Relaxed structures from a DFT study of O on P's site at the In core of the 30° Shockley partial in InP (F-43m)

They can include metastable forms and reference structures, such as a clean host or a free molecule. Learned potentials proposed many of the starting structures, and made any amorphous part.

The defect in the dipole's cell (In288OP287, charge +1), relaxed in r2SCAN:
576
Lattice="22.3452 -20.4671 0.9988 21.172 20.4671 -0.9253 0 0 16.707" pbc="T T T"
P 13.002 9.81 -0.405
In 27.549 7.218 -0.259
P 27.515 9.772 -0.259
In 15.435 10.639 -0.276
In 29.909 10.643 -0.345
P 15.466 13.202 -0.251
P 17.895 6.395 -0.227
P 25.143 6.376 -0.195
In 20.314 7.231 -0.192
P 20.285 9.786 -0.208
In 22.7 10.63 -0.205
P 22.7 13.186 -0.166
In 17.893 14.046 -0.175
In 25.107 14.033 -0.201
In 25.212 3.824 -0.13
P 17.962 16.605 -0.081
P 25.131 16.589 -0.117
In 20.388 17.471 -0.06
In 15.86 0.45 0.035
In 22.943 0.419 0.026
P 13.523 -0.474 0.14
P 27.869 -0.435 0.071
In 30.289 0.388 0.097
In 27.98 -2.984 0.23
In 13.548 -3.03 0.293
P 30.528 -7.198 0.393
P 32.947 -3.625 0.401
In 11.177 -6.565 0.482
In 32.924 -6.249 0.512
P 11.227 -4.049 0.493
P 8.738 -7.283 0.617
In 6.347 -3.006 0.736
In 35.431 -2.909 0.842
P 6.392 -0.441 0.871
In 4.058 0.471 0.992
P 42.95 -0.437 1.099
P 35.501 -0.374 1.24
In 40.557 0.429 1.163
P 4.407 3.007 1.244
In 6.859 3.839 1.305
P 6.922 6.398 1.421
In 35.901 3.852 1.502
P 35.953 6.409 1.55
P 9.976 -0.634 1.631
In 9.359 7.217 1.617
P 11.892 2.929 1.718
P 33.496 3.024 1.67
In 31.147 7.29 1.697
P 31.131 9.833 1.728
In 11.791 10.694 1.662
In 14.302 3.836 1.845
P 14.242 6.395 1.763
P 28.764 6.388 1.827
P 16.654 9.794 1.823
In 26.314 10.622 1.838
In 28.815 3.837 1.875
P 21.524 6.38 1.905
In 16.669 7.236 1.852
In 23.935 7.226 1.894
P 23.904 9.781 1.882
In 19.076 10.637 1.879
P 19.092 13.195 1.917
P 26.307 13.179 1.874
In 21.508 14.046 1.933
O 31.213 -0.433 2.049
P 19.183 2.98 1.955
P 26.424 2.971 1.961
In 21.594 3.826 1.972
P 21.566 16.604 2.025
In 23.978 17.469 1.998
P 24.17 -0.443 2.116
In 12.244 0.416 2.143
In 19.35 0.432 2.136
In 26.556 0.421 2.087
In 21.941 -16.612 2.246
P 16.949 -0.421 2.186
P 19.533 -17.479 2.292
P 22.011 -14.052 2.333
In 24.428 -13.196 2.34
In 21.991 -6.393 2.34
P 21.925 -3.837 2.265
In 17.101 -2.975 2.299
In 24.335 -2.993 2.274
In 17.187 -13.205 2.391
P 17.195 -10.648 2.423
P 24.458 -10.632 2.372
In 19.604 -9.797 2.374
In 26.88 -9.776 2.418
P 19.58 -7.239 2.357
P 26.886 -7.204 2.388
In 14.752 -6.401 2.446
P 14.708 -3.844 2.408
P 29.252 -3.744 2.361
In 31.611 -2.726 2.378
In 33.317 0.539 2.375
In 29.314 -6.339 2.464
In 9.963 -3.1 2.476
P 31.727 -10.67 2.561
In 12.376 -9.818 2.562
P 12.357 -7.268 2.607
P 34.158 -7.188 2.595
In 7.534 -6.437 2.715
In 36.6 -6.387 2.823
P 7.56 -3.885 2.775
In 7.824 0.434 2.802
P 36.653 -3.827 2.914
In 39.102 -3.001 3.01
P 2.969 -0.437 3.099
P 39.31 -0.445 3.216
In 0.58 0.438 3.158
In 36.917 0.4 3.29
P 8.135 2.935 3.377
P 37.095 2.968 3.555
In 10.592 3.733 3.745
P 10.584 6.32 3.727
In 34.776 7.265 3.654
In 32.381 3.98 3.754
P 32.348 6.501 3.782
In 12.999 7.228 3.833
P 13.002 9.806 3.769
In 29.927 10.655 3.83
P 30.059 2.914 3.908
In 27.557 7.23 3.921
P 27.527 9.785 3.919
In 15.431 10.647 3.9
P 15.453 13.212 3.924
In 30.197 0.34 3.974
P 15.526 2.978 3.971
In 17.953 3.823 4.03
In 25.213 3.827 4.04
P 17.887 6.38 3.952
P 25.152 6.38 3.98
In 20.308 7.226 3.989
P 20.287 9.784 3.969
In 22.702 10.634 3.975
P 22.716 13.194 4.011
In 17.881 14.049 4.005
In 25.126 14.049 3.977
P 22.814 2.972 4.067
P 17.94 16.608 4.104
P 25.191 16.612 4.058
In 20.364 17.469 4.12
P 27.79 -0.458 4.159
P 20.584 -0.435 4.212
In 15.662 0.432 4.238
In 22.975 0.423 4.199
P 23.13 -17.471 4.333
In 25.551 -16.607 4.339
In 20.716 -2.987 4.348
In 18.32 -16.621 4.384
P 25.63 -14.049 4.433
In 20.795 -13.205 4.425
P 23.209 -7.239 4.435
In 18.375 -6.393 4.448
P 18.316 -3.838 4.381
P 25.558 -3.845 4.382
In 27.967 -2.997 4.44
P 13.223 -0.43 4.369
P 18.385 -14.061 4.467
In 28.054 -13.2 4.499
P 20.812 -10.645 4.46
P 28.093 -10.634 4.517
In 16 -9.8 4.522
In 23.227 -9.798 4.455
P 15.973 -7.248 4.517
In 25.627 -6.402 4.465
P 32.962 -3.653 4.506
In 13.475 -2.982 4.475
P 13.601 -10.66 4.616
In 30.519 -9.781 4.627
P 30.535 -7.199 4.57
In 32.942 -6.267 4.637
In 11.114 -6.359 4.669
P 11.058 -3.766 4.687
P 8.733 -7.26 4.794
In 6.434 -2.998 4.905
In 35.442 -2.952 5.004
P 6.736 -0.437 4.995
In 4.29 0.43 5.134
In 33.502 0.608 5.224
P 42.855 -0.437 5.279
In 40.46 0.434 5.349
P 35.784 -0.44 5.436
P 4.444 2.985 5.41
In 6.883 3.822 5.462
P 6.932 6.386 5.582
In 35.946 3.887 5.662
P 35.97 6.435 5.733
P 33.549 3.084 5.82
In 9.363 7.216 5.784
In 11.788 10.7 5.831
P 11.841 2.894 5.926
P 14.228 6.372 5.945
In 31.144 7.28 5.894
P 31.13 9.824 5.906
In 14.273 3.805 6.034
In 28.834 3.778 6.011
P 28.772 6.345 5.983
In 16.657 7.224 6.027
P 16.647 9.786 5.995
In 26.313 10.615 6.016
P 19.192 2.979 6.131
P 26.428 2.962 6.123
In 21.604 3.824 6.149
P 21.528 6.378 6.081
In 23.939 7.221 6.07
P 23.904 9.775 6.06
In 19.071 10.631 6.054
P 19.092 13.191 6.087
P 26.3 13.17 6.057
In 21.509 14.046 6.104
P 31.378 -0.436 6.163
P 21.571 16.605 6.188
In 23.983 17.477 6.155
P 16.971 -0.43 6.285
P 24.183 -0.443 6.294
In 19.366 0.429 6.276
In 26.581 0.416 6.259
In 21.918 -16.615 6.424
P 19.504 -17.478 6.466
P 21.995 -14.057 6.508
In 24.411 -13.2 6.517
P 24.442 -10.642 6.547
P 19.58 -7.235 6.541
In 21.992 -6.393 6.521
P 14.709 -3.855 6.534
P 21.924 -3.837 6.45
P 29.246 -3.827 6.539
In 17.1 -2.984 6.456
In 24.333 -2.994 6.459
In 17.202 -13.191 6.57
P 17.2 -10.637 6.607
In 19.608 -9.792 6.554
In 26.864 -9.801 6.598
P 26.858 -7.24 6.565
In 14.756 -6.411 6.603
In 29.279 -6.388 6.644
In 31.674 -2.949 6.586
In 12.105 0.409 6.565
P 31.727 -10.672 6.733
In 12.375 -9.829 6.698
P 12.359 -7.28 6.695
P 34.149 -7.184 6.761
In 7.528 -6.452 6.904
In 9.927 -3.1 6.916
In 36.589 -6.386 7.008
P 7.528 -3.905 6.996
P 36.634 -3.825 7.111
In 39.08 -2.987 7.197
P 2.994 -0.426 7.184
In 7.681 0.45 7.229
In 0.595 0.437 7.266
P 39.275 -0.433 7.442
In 36.886 0.47 7.58
P 8.089 2.97 7.579
P 9.933 -0.625 7.741
P 37.088 3.017 7.752
In 34.763 7.28 7.835
In 10.559 3.753 7.941
In 32.367 3.88 7.942
P 10.573 6.334 7.905
P 12.998 9.809 7.942
P 32.36 6.435 7.952
In 12.992 7.233 8.008
In 29.912 10.634 8.006
P 15.556 2.986 8.146
P 30.003 2.978 8.13
P 17.895 6.395 8.128
In 27.564 7.192 8.087
P 20.284 9.786 8.147
P 27.522 9.752 8.089
In 15.43 10.642 8.074
P 15.459 13.205 8.096
In 30.146 0.434 8.243
P 22.823 2.965 8.245
In 17.971 3.842 8.202
In 25.23 3.811 8.221
P 25.152 6.365 8.156
In 20.315 7.23 8.165
In 22.699 10.629 8.152
P 22.698 13.185 8.189
In 17.887 14.048 8.176
In 25.106 14.031 8.155
P 25.129 16.588 8.238
P 17.957 16.607 8.267
In 20.384 17.472 8.291
P 27.767 -0.451 8.359
P 20.556 -0.428 8.394
In 22.967 0.413 8.378
In 15.863 0.451 8.393
P 23.133 -17.475 8.495
In 25.557 -16.615 8.496
In 20.702 -2.981 8.526
P 13.525 -0.474 8.495
In 18.325 -16.614 8.572
P 18.389 -14.056 8.648
P 25.628 -14.057 8.597
In 20.797 -13.204 8.606
P 20.814 -10.646 8.638
In 23.228 -9.8 8.635
P 23.209 -7.242 8.613
In 18.362 -6.386 8.627
In 25.626 -6.401 8.641
P 18.295 -3.828 8.56
P 25.568 -3.845 8.557
In 13.548 -3.031 8.647
In 27.985 -2.995 8.6
In 28.057 -13.222 8.667
P 28.088 -10.656 8.692
In 15.985 -9.793 8.701
P 15.955 -7.236 8.698
P 30.525 -7.228 8.748
P 32.972 -3.74 8.731
P 13.575 -10.631 8.795
In 30.513 -9.803 8.806
In 11.177 -6.568 8.835
In 32.943 -6.322 8.84
P 11.227 -4.051 8.846
P 8.739 -7.291 8.97
In 6.346 -3.006 9.091
In 35.417 -2.921 9.197
P 6.389 -0.441 9.224
In 4.053 0.469 9.344
P 42.946 -0.436 9.443
In 40.551 0.429 9.503
P 35.603 -0.388 9.619
P 4.404 3.004 9.597
In 6.856 3.835 9.658
P 6.919 6.392 9.775
In 35.924 3.894 9.869
P 35.969 6.442 9.908
P 9.975 -0.635 9.985
P 33.522 3.118 10.041
In 9.356 7.21 9.971
In 31.155 7.277 10.048
In 11.79 10.68 10.019
P 11.891 2.93 10.072
P 14.238 6.401 10.119
P 31.135 9.823 10.078
In 14.3 3.841 10.199
In 28.834 3.815 10.249
P 28.773 6.373 10.18
In 16.666 7.238 10.204
In 23.946 7.218 10.247
P 16.648 9.797 10.175
P 23.909 9.774 10.234
In 19.071 10.638 10.232
In 26.321 10.609 10.188
P 26.309 13.169 10.225
P 19.193 2.98 10.309
P 26.437 2.963 10.319
In 21.608 3.82 10.326
P 21.532 6.376 10.258
P 19.086 13.197 10.27
In 21.503 14.047 10.286
P 31.25 -0.449 10.378
P 21.561 16.606 10.378
In 23.974 17.469 10.351
P 16.961 -0.418 10.541
P 24.188 -0.443 10.478
In 12.243 0.417 10.496
In 19.367 0.431 10.493
In 26.585 0.413 10.453
P 19.522 -17.48 10.641
In 21.932 -16.618 10.597
P 21.927 -3.835 10.619
In 24.339 -2.995 10.629
P 22.002 -14.06 10.685
In 17.201 -13.188 10.748
In 24.418 -13.211 10.693
P 24.441 -10.652 10.725
In 19.609 -9.79 10.728
P 19.581 -7.234 10.711
P 26.851 -7.25 10.74
In 21.992 -6.391 10.694
P 29.227 -3.844 10.715
In 17.103 -2.973 10.653
In 33.501 0.657 10.702
P 17.201 -10.635 10.777
In 26.861 -9.81 10.771
In 14.753 -6.4 10.799
In 29.271 -6.401 10.816
P 14.71 -3.842 10.761
In 9.962 -3.102 10.829
In 31.641 -2.95 10.751
P 31.724 -10.68 10.916
In 12.377 -9.818 10.916
P 12.359 -7.268 10.96
P 34.158 -7.21 10.957
In 7.535 -6.441 11.067
P 7.559 -3.888 11.127
In 36.595 -6.395 11.177
In 7.821 0.433 11.155
P 36.654 -3.836 11.265
In 39.103 -3.005 11.365
P 2.964 -0.437 11.452
In 0.573 0.437 11.508
P 39.366 -0.456 11.58
In 36.982 0.384 11.681
P 8.134 2.934 11.731
P 37.099 2.964 11.916
In 34.78 7.276 12.014
In 10.591 3.734 12.099
P 10.582 6.32 12.084
P 32.351 6.518 12.146
P 12.995 9.812 12.137
In 32.39 3.994 12.158
In 12.995 7.233 12.192
In 29.93 10.65 12.18
P 15.527 2.98 12.323
P 30.05 2.969 12.334
P 17.888 6.381 12.303
P 25.161 6.374 12.337
In 20.309 7.226 12.338
In 27.57 7.217 12.279
P 20.287 9.784 12.319
P 27.532 9.775 12.273
In 15.427 10.645 12.256
In 22.703 10.633 12.324
P 15.448 13.209 12.282
In 25.127 14.047 12.326
P 22.828 2.97 12.426
In 17.955 3.824 12.379
In 25.231 3.819 12.402
P 22.715 13.193 12.361
In 17.877 14.046 12.362
P 25.19 16.61 12.409
In 30.15 0.404 12.548
P 17.938 16.604 12.462
In 20.362 17.467 12.476
P 27.763 -0.452 12.581
P 20.605 -0.43 12.573
In 15.664 0.434 12.588
In 23.005 0.421 12.568
P 23.125 -17.473 12.685
In 18.319 -16.623 12.742
In 25.547 -16.611 12.692
P 18.32 -3.833 12.735
P 25.564 -3.845 12.735
In 20.721 -2.984 12.702
P 13.225 -0.429 12.721
P 18.39 -14.061 12.822
P 25.626 -14.054 12.786
In 20.798 -13.206 12.78
P 20.812 -10.646 12.814
In 23.226 -9.799 12.81
P 23.206 -7.241 12.79
In 18.379 -6.388 12.803
In 25.623 -6.402 12.816
In 13.475 -2.981 12.828
In 27.981 -2.999 12.777
In 28.05 -13.208 12.855
P 28.088 -10.644 12.871
In 16.004 -9.793 12.877
P 15.977 -7.242 12.871
P 30.529 -7.219 12.923
P 32.985 -3.72 12.894
P 13.605 -10.65 12.973
In 30.514 -9.793 12.984
In 11.115 -6.359 13.022
In 32.945 -6.305 13.014
P 11.058 -3.767 13.04
P 8.735 -7.263 13.146
In 6.433 -2.999 13.257
P 6.733 -0.437 13.349
In 35.456 -2.966 13.364
In 4.287 0.43 13.487
In 33.606 0.655 13.509
P 42.87 -0.44 13.643
In 40.48 0.431 13.722
P 35.852 -0.471 13.815
P 4.444 2.986 13.763
In 6.882 3.823 13.816
P 6.932 6.388 13.939
In 35.96 3.902 14.023
P 35.983 6.449 14.089
In 9.363 7.219 14.141
P 33.573 3.112 14.215
In 11.784 10.712 14.205
P 11.841 2.895 14.279
P 14.228 6.372 14.299
In 31.143 7.293 14.253
P 16.648 9.785 14.349
P 31.131 9.835 14.264
In 14.273 3.806 14.386
In 28.836 3.797 14.417
P 21.528 6.38 14.432
P 28.771 6.363 14.369
In 16.658 7.224 14.379
In 23.939 7.222 14.419
P 23.904 9.777 14.41
In 19.072 10.63 14.406
In 26.313 10.617 14.364
P 19.094 13.189 14.441
P 26.301 13.172 14.407
P 19.192 2.981 14.481
P 26.434 2.968 14.504
In 21.603 3.826 14.498
In 21.51 14.045 14.456
P 21.572 16.604 14.542
In 23.984 17.477 14.507
P 16.971 -0.43 14.636
In 19.365 0.431 14.624
P 24.205 -0.435 14.685
P 31.517 -0.364 14.674
In 26.609 0.423 14.671
P 19.509 -17.478 14.823
In 21.921 -16.614 14.779
P 21.928 -3.832 14.805
In 17.101 -2.983 14.809
In 24.338 -2.989 14.806
P 21.998 -14.055 14.864
In 17.212 -13.183 14.923
In 24.413 -13.197 14.872
P 24.445 -10.638 14.902
In 19.614 -9.786 14.909
In 26.867 -9.794 14.95
P 19.584 -7.23 14.897
P 26.864 -7.232 14.916
In 21.996 -6.388 14.876
P 14.709 -3.853 14.887
P 29.259 -3.81 14.887
In 31.68 -2.9 14.914
In 12.104 0.409 14.917
P 17.206 -10.63 14.962
P 12.36 -7.275 15.05
In 14.758 -6.408 14.957
In 29.284 -6.373 14.985
P 31.726 -10.668 15.093
In 12.376 -9.823 15.053
P 34.14 -7.166 15.156
In 7.529 -6.452 15.254
P 7.528 -3.905 15.348
In 9.926 -3.099 15.268
In 36.591 -6.394 15.372
P 36.64 -3.837 15.475
P 2.999 -0.426 15.541
In 39.084 -2.989 15.557
In 0.603 0.439 15.629
In 7.68 0.45 15.582
P 39.29 -0.437 15.816
In 36.895 0.456 15.945
P 8.09 2.971 15.933
P 9.932 -0.625 16.094
P 37.099 3.005 16.106
In 34.766 7.283 16.188
In 10.56 3.753 16.295
In 32.372 3.907 16.305
P 10.575 6.334 16.261
P 32.358 6.453 16.316
In 12.994 7.232 16.364
P 30.033 2.943 16.532
P 15.555 2.984 16.497
P 22.81 2.97 16.601
In 17.968 3.843 16.552
P 20.541 -0.428 16.749
P 23.138 -17.471 16.851
In 18.332 -16.616 16.931
In 25.561 -16.609 16.851
P 18.294 -3.828 16.913
P 25.571 -3.835 16.909
In 20.7 -2.981 16.879
P 18.392 -14.057 17.003
P 25.633 -14.05 16.952
In 20.801 -13.201 16.962
In 28.061 -13.211 17.022
P 20.82 -10.643 16.993
P 28.094 -10.64 17.046
In 23.233 -9.794 16.99
P 23.219 -7.235 16.968
In 18.362 -6.386 16.981
In 25.636 -6.392 16.994
In 15.986 -9.792 17.055
P 15.955 -7.235 17.052
P 13.576 -10.629 17.15
In 30.518 -9.783 17.162
